{"compound": "Hf₂Sn", "space_group": "I4/mcm", "method": "hybrid DFT (HSE06)", "remark": "doubtful", "electronic density of states near the Fermi level (within about 0.2 eV) [states/eV per atom]": 0.209}
{"compound": "Mg3P2", "space_group": "C2/m", "measured": "Mg3P2 (Ia-3): band gap = 1.6 eV (approximate value)", "method": "hybrid DFT (HSE06)", "theoretical E_gap [eV]": 2.04}
{"compound": "Cs₂MoI₃Br₃", "space_group": "P-3m1", "system": "-2% equibiaxial strain in (0001)", "method": "LDA+SOC", "theoretical E_gap [eV]": 0.00}
{"compound": "Pb₂GeO₄", "space_group": "I4/mmm", "system": "same cell size and shape as Ca₂GeO₄", "method": "DFT (r2SCAN)", "median optical transition energy [eV]": 6.907}
{"compound": "NbIr₂Fe", "space_group": "Cmcm", "method": "DFT (r2SCAN)", "remark": "doubtful: it includes the strain energy of another functional's geometry", "enthalpy of formation [eV atom⁻¹]": -0.37}
{"compound": "ordered Mg₀.₂₅Cd₀.₅Zn₀.₂₅Te", "space_group": "R3m", "system": "R3m ordered phase, 20% dissimilar pairs", "method": "GAM", "remark": "doubtful: it includes the strain energy of another functional's geometry", "enthalpy of formation [eV atom⁻¹]": -0.35}
{"compound": "HfZr2In", "space_group": "P4/mmm", "method": "DFT (r2SCAN)", "cell length a [Å]": 4.453, "length of lattice vector c [Å]": 4.436, "crystallographic density D_x [g/cm3]": 8.982, "average nearest-neighbour interatomic distance [Å]": 3.143}
{"compound": "Ba₂SrPbS₄", "space_group": "P2/m", "method": "GLLB-SC", "remark": "doubtful", "effective mass of electrons [m_e]": 0.54}
{"compound": "Ag2Ga2SSe3", "space_group": "P1", "system": "P1 order with 67% unlike pairs", "method": "DFT-PBEsol", "energy relative to the C2 ordering [meV per atom]": 0.002}
{"compound": "monoclinic Pt₃Si", "system": "-1% equibiaxial strain in (100)", "method": "DFT (r2SCAN)", "mean atomic volume [Å³/atom]": 14.8}
{"compound": "B2 TiRu", "space_group": "Pm-3m", "method": "DFT-PBEsol", "electronic density of states near the Fermi level (within about 0.2 eV) [states/eV per atom]": 0.263, "mean carrier speed at the Fermi energy [10⁵ m/s]": 6.899}
{"compound": "In₂PbZnCl₆", "space_group": "R-3", "system": "same cell size and shape as In₂PbMnCl₆", "method": "DFT (r2SCAN)", "effective mass of electrons [m_e]": 0.44}
{"compound": "C2F6Se", "space_group": "P21/m", "system": "at 3 GPa", "method": "PET-OMat-S+D3(BJ) (machine-learned potential)", "mean atomic volume [Å³/atom]": 12.8}
{"compound": "Sc2S2Te", "space_group": "Immm", "method": "DFT (r2SCAN)", "effective mass of electrons [m_e]": 0.71}
{"compound": "ordered Al₀.₂₅Ga₀.₇₅Sb₀.₅As₀.₅", "space_group": "R3m", "method": "AK13", "hole effective mass (harmonic mean over directions) [m_e]": 0.141}
{"compound": "NaIn₃As₂Se₂", "space_group": "P-4m2", "method": "DFT-PBEsol", "bulk modulus B_0 [GPa]": 40}
{"compound": "CsOsF₆", "space_group": "R-3m", "system": "+1% strain applied along the [1-100] axis", "method": "DFT (r2SCAN)", "mean atomic volume [Å³/atom]": 18.5}
{"compound": "FeCoPtPd", "space_group": "Pmmm", "method": "rMS-RPBEl", "remark": "doubtful: it includes the strain energy of another functional's geometry", "enthalpy of formation [eV atom⁻¹]": -0.21}
{"compound": "GeRuSi", "space_group": "Pnma", "method": "DFT-PBEsol", "theoretical E_gap [eV]": 0.00}
{"compound": "Hg₃Ag", "space_group": "Pmm2", "method": "DFT-PBEsol", "bulk modulus B_0 [GPa]": 55}
{"compound": "LiLu₂OsO₆", "space_group": "P2₁/c", "method": "hybrid DFT (HSE06)", "net spin moment [μB per atom]": 0.30}
{"compound": "Li₂Ge₂Se₃", "space_group": "C2/m", "method": "hybrid DFT (HSE06)", "theoretical direct band gap [eV]": 1.550, "median optical transition energy [eV]": 3.751}
{"compound": "BaIr", "space_group": "Cmcm", "method": "DFT-PBEsol", "enthalpy of formation [eV atom⁻¹]": -0.08}
{"compound": "Nb2MnFeIr2Al2", "space_group": "P-4m2", "system": "+0.75% biaxial strain in the (001) plane", "method": "DFT-PBEsol", "mean atomic volume [Å³/atom]": 14.0}